Calculated properties

Formula & Symmetry & Functional & Plasma frequency [eV] & Fermi-surface rms average of v_F [×10⁵ m/s] & Figure of merit ρ_0λ [×10⁻¹⁶ Ω m²] & ω_p,min [eV] & Highest plasma frequency ω_p in any direction [eV] & ρλ product along the best axis [×10⁻¹⁶ Ω m²] \\
\hline
Sr2BaAs & R3m, #160 & r²SCAN+rVV10 & 0.39 & 2.61 & 883 & 0.28 & 0.44 & 735 \\